Computed values

## Si(100)-p(2×2) (clean, buckled dimers), C atom (in C2H6B; bonded to 3 H and B; one of 2 alike) of reacted BMe3 (split into C2H6B (on Si) and CH3 (on Si)), coverage 0.85 per nm²
r²SCAN on r²SCAN+rVV10 geometries results
remark: other products may be lower
ground-state q_Bader(C): -0.73 e
final-state Bader charge of C, including the core-hole charge: -1.42 e
adsorbate's uptake of Bader electrons in response to core ionisation (overstates the charge transfer): 0.34

## the gas-phase dissociation N2H⁺ → N2⁺ + H, parent molecule: diazenyl radical
ωB97M-V//ωB97X-D3(BJ) results
remark: not checked against measurements; unsure, as CCSD(T) disagrees
fragmentation energy at 0 K: 7.39 eV

## antipolar orthorhombic (Pbca) ZrO2 with Gd on 6.25% of the cation sites, Ge on 3.12% of the cation sites and compensating vacancies on 1.56% of the O sites, stress-free, one quasi-random Zr29Gd2GeO63 cell
HSE06 on r²SCAN+rVV10 geometries results
remark: not checked against measurements; 4f levels left out
theoretical band gap E_g (counting any defect levels): 5.18 eV

## C substituting for N at the 180° domain wall on (213̄0) in wurtzite AlN, an IDB* with a kink every 2½ cells, whose step moves those kinks, at +4% biaxial strain across the polar axis, charge -1, one defect per 83 Å² of wall
PBEsol on r²SCAN+rVV10 geometries results
remark: not checked against measurements; uncorrected for its images' field, which can attract the wall
E_bind (defect–wall, positive when attractive): 0.062 eV
defect energy offset between the two domains, magnitude: 0.000 eV

## HfO₂ [Pca2₁], Mo interstitial, with the pure elements as reservoirs
HSE results
remark: a lower state may be missing; an unsure finite-size correction; a hybrid suits this metal reservoir poorly; not checked against measurements
E_form at the VBM (q = +6): -7.92 eV

## HfSi [Pnma], (111) surface, outer planes as cut: Si/Hf/Hf/Si at depths of 0.0/0.3/0.6/0.9 Å, axes: 6.9 × 3.8 × 5.2 Å
RPBE//rev-vdW-DF2 results
remark: not checked against measurements
work function φ: 3.93 eV

## SiC [P6₃mc], 4H polytype, in tension along [0001], other stresses relaxed
RPBE results
remark: the same calculation in r2SCAN missed its lab check
tensile σ_ideal (first true-stress peak): 43.0 GPa

## a-SiO₂ functionalized with OH at 4.1 groups/nm², O atom (in a molecule with no bond to the surface; bonded to H and C; accepting an H bond from O, donating an H bond to O) of intact adsorbed iPrOH, coverage 0.69 per nm²
HSE06 ΔSCF on r²SCAN+rVV10 geometries results
remark: not checked against measurements; one small patch, and a learned potential made the glass; the surface is metastable, as it has a lower form
core-level O 1s binding-energy shift (relative to O bonded to H and C in gaseous iPrOH): -0.21 eV

## the reaction Ru(Me-amd)2(CO)2* + O* → Ru(CH3NC(CH3)NCH2)(Me-amd)(CO)2* + OH* on Ru(10-15), Me-amd: N,N'-dimethylacetamidinate
RPBE//rev-vdW-DF2 results
remark: this method puts whole depositions too far uphill
Δ_rE for separately adsorbed species: 0.18 eV

## gaseous Sn(vinyl)3⁻, singlet, anion of: trivinyltin
ωB97X-D3(BJ) results
Sn–C distance (center to ligand): 2.214 Å
minimum C-Sn-C angle: 92 °
∠(C–Sn–C)_max: 94 °

## bare W(110) slab, reaction HfCl4 → HfCl3* + Cl* at a full inhibitor layer of trimethoxy(propyl)silane (bound by Si(nPr)(OMe)3 → SiC5H13O2* + CH2O* + ½ H2; 2.0 per nm²), less one molecule per cell,, 1.48 nm² cell, gas at 10 Pa
transition-state theory on rev-vdW-DF2//r²SCAN+rVV10 results
remark: not checked against measurements; the product can fall back, so it assumes a further step that takes 1 s; the reference layer relaxed to a lower form; with estimated vibrations
log10(net TOF / s⁻¹) at 150 °C, without competing reactions: 3.8
log10(net TOF / s⁻¹) at 250 °C, without competing reactions: 3.2
log10(net TOF / s⁻¹) at 350 °C, without competing reactions: 2.8

## rutile NiF₂
rev-vdW-DF2 results
remark: open d shells are described poorly without a U
maximum phonon frequency without non-analytical term correction (NAC): 485 1/cm
ZPE: 0.051 eV atom⁻¹
lattice vibrational entropy at T = 298 K per mol of formula units: 68.1 J/(mol K)

## amorphous mixed oxide of indium, gallium and zinc in the atomic proportions 2:1:1, O atom (bonded to 1 In, 1 Ga and 1 Zn; 2.83 Å from the defect) at an O vacancy (charge 0; the missing O was bonded to 4 In; nearest metals In at 1.9 Å, In at 2.2 Å, In at 2.6 Å, In at 2.7 Å and Zn at 3.2 Å)
r²SCAN results
remark: such values missed their lab check; a learned potential made the glass
C_Q (e²qQ/h) of ¹⁷O: 5.51 MHz
asymmetry parameter η of the electric field gradient tensor: 0.60

## gaseous (tert-butyl)tris(dimethylamido)tin (Sn(tBu)(NMe2)3), C atom (bonded to 3 H and N; one of 6 alike), isolated molecule
r²SCAN on r²SCAN+rVV10 geometries results
ground-state q_Bader(C): 0.42 e
final-state Bader charge of C, including the core-hole charge: -0.73 e
max–min spread in initial-state C 1s chemical shifts among like atoms: 0.26 eV

## the reaction CH3NH2* → CH3* + NH2* on Si-terminated PtSi(011) (axes b < a < c)
optB88-vdW//rev-vdW-DF2 results
remark: not checked against measurements
Δ_rE for separately adsorbed species: -1.29 eV

## SiO₂ glass with six Si atoms per OH group (represented by Si₃₆O₇₅H₆), one CO molecule, at one cell's lowest site, centred 3.17 Å from the nearest atom of the undisturbed glass, closest contact C to O 3.15 Å
r²SCAN on r²SCAN+rVV10 geometries results
remark: not checked against measurements; the glass is a bond-switching model
solution energy E_sol (gas-phase reference, negative = bound): -0.11 eV

## bare Ir(111), Pt atom (in C8H13Pt; bonded to 4 C, and to 3 Ir of the surface) of the adsorbed product of the step Pt(MeCp)Me3 → Pt(MeCp)Me2* + Me*, coverage 0.98 per nm²
r²SCAN on r²SCAN+rVV10 geometries results
remark: the product may have lower forms
ground-state q_Bader(Pt): 0.18 e
final-state Bader charge of Pt, including the core-hole charge: 0.15 e
adsorbate's uptake of Bader electrons in response to core ionisation (overstates the charge transfer): 0.97

## the gas-phase dissociative electron attachment e⁻ + SMe → CH3⁻ + S, parent molecule: methanethiyl radical
CCSD(T)//ωB97X-D3(BJ) results
remark: not checked against measurements
reaction threshold energy from thermochemistry at 0 K: 2.97 eV

## the gas-phase dissociative ionization e⁻ + SbCl3(PH3) → SbCl2(PH3) + Cl⁺ + 2 e⁻
r²SCAN-D4//ωB97X-D3(BJ) results
remark: not checked against measurements
reaction threshold energy from thermochemistry at 0 K: 16.43 eV

## gas-phase reaction GaH2(OiPr) → GaH3 + Me2CO
transition-state theory on PBE0-D3(BJ) results
remark: not checked against measurements; the saddle lies below the separated products
log10(k∞/s⁻¹) at 200 °C: 1.0
log10(k∞/s⁻¹) at 300 °C: 3.1
log10(k∞/s⁻¹) at 400 °C: 4.6

## regular O atom near the a-SiO₂/a-InGaZnO₄ interface (model 2), 4.2 Å into the amorphous InGaZnO4 from interface 1, total charge +1, reaction: O-H → H on another O, sought towards the channel's middle
HSE results
remark: one path at one site in one model; an end point may not be fully relaxed; not checked against measurements
reaction energy, ΔE: -0.77 eV

## Ti(0001) surface [P6₃/mmc], unreconstructed
r²SCAN+rVV10 on rescaled PBEsol geometries results
remark: not checked against measurements
work function φ: 4.64 eV
observed: Ti (hcp, P63/mmc): work function 4.45 eV ((0001) face)

## gas-phase conversion of AlH(CH₃)₂ to AlH(N(CH₃)₂)(CH₃) by SiH₃N(CH₃)₂ with SiH₃CH₃ as the byproduct
transition-state theory with Eckart tunneling on r²SCAN-D4//ωB97X-D3(BJ) results
remark: not checked against measurements; overstated, as the saddle lies below the reactants
log10 k_HPL at 100 °C (k in cm³/molecule/s): -17.3
log10 k_HPL at 200 °C (k in cm³/molecule/s): -17.1
log10 k_HPL at 300 °C (k in cm³/molecule/s): -16.9
log10 k_HPL at 400 °C (k in cm³/molecule/s): -16.8

## organosilica glass (SiCOH) with Si:CH3 = 3:2 (model composition Si₂₇C₁₈O₄₅H₅₄), reaction Si-O + NH3 → Si-NH2 + H-O of one molecule with one Si-O bond, at one 1.63 Å bond picked for a low product, with the attacked Si bonded to 3 O and 1 C, and the leaving O to 2 Si at an angle of 138° to the bond
PBE0-D3(BJ) on r²SCAN+rVV10 geometries results
remark: not checked against measurements; the glass is a bond-switching model
reactant complex energy with respect to the isolated molecule and the empty glass: 0.36 eV

## Mo [Im3̄m], H interstitial, most stable site, H next to 4 Mo, H taken from H2 gas
r²SCAN+rVV10 on rescaled r²SCAN geometries results
E_sol (no ZPE): 0.59 eV
ΔE_sol (with r2SCAN ZPE correction): 0.70 eV

## one Cd atom on free-standing monolayer h-BN with a single N vacancy
rev-vdW-DF2 on r²SCAN+rVV10 geometries results
remark: not checked against measurements
ΔE‡ for downward passage through the sheet, relative to the landing site on the upper face: 4.96 eV
through-layer migration barrier for an atom landing on the lower face, relative to its landing site: 4.95 eV

## the gas-phase dissociative electron attachment e⁻ + Hf(NMe2)3(NEtMe) → Hf(NMe2)3⁻ + NEtMe
ωB97M-V//ωB97X-D3(BJ) results
remark: not checked against measurements
reaction threshold energy from thermochemistry at 0 K: 4.06 eV

## electron-impact ion-pair formation from gas-phase InI₂ giving InI⁺ and I⁻
PBE0-D3(BJ)//ωB97X-D3(BJ) results
remark: not checked against measurements
reaction threshold energy from thermochemistry at 0 K: 6.85 eV

## GaAs [F-43m], Sb on As's site at the extrinsic stacking fault on (111), charge 0
r²SCAN (VASP) results
relaxation volume far from the fault: 11.2 Å³

## the aqueous cleavage of the Si-Si bond of Si(SiH3)2(OH)-SiH3 (a cluster model of silicon) by HF, 6 further explicit waters, etchant at 1 mol/L, associative path
ωB97M-V/C-PCM//B3LYP-D4 results
remark: this method missed its lab check
Gibbs free energy of association of the separated reactants into the reactant complex at 25 °C: 25.7 kJ mol⁻¹
first transition-state free energy referenced to the reactants at infinite separation (silicon–fluorine bond formation, 25 °C): 70.4 kJ mol⁻¹
ΔG(INT1, adduct) at 25 °C relative to separated reactants: 63.5 kJ mol⁻¹
Gibbs free energy ΔG at 25 °C of the second transition state, in which the Si–Si bond breaks, referenced to infinitely separated reactants: 106.3 kJ mol⁻¹
ΔG of the second intermediate vs. separated reactants (bond broken, new group bound to the center, 25 °C): 93.7 kJ mol⁻¹
Gibbs free energy change from the separated reactants to the product complex at 25 °C: -74.1 kJ mol⁻¹

## clean NiSi(010) slab (Miller indices referred to the Pnma cell with b shortest), O atom (bonded to N, and to Si of the surface) of intact adsorbed NO, coverage 0.89 per nm²
r²SCAN ΔSCF on r²SCAN+rVV10 geometries results
remark: its lab check passed, but had no case like this; the thin slab distorts; the surface is metastable, as it has a lower form; at best metastable, as a reacted form is lower
O 1s core-level binding energy (CLBE, Fermi-level reference, aligned to one measured peak): 531.06 eV

## gas-phase ion-pair formation e⁻ + SiMe2Et → SiMe2⁻ + C2H5⁺ + e⁻
B2GP-PLYP-D3(BJ)//ωB97X-D3(BJ) results
remark: not checked against measurements
reaction threshold energy from thermochemistry at 0 K: 10.19 eV